[HSE06 hybrid DFT] Zr2Ti4GeAs2 [Amm2], at 4.5 GPa: calculated bandgap energy = 0.00 eV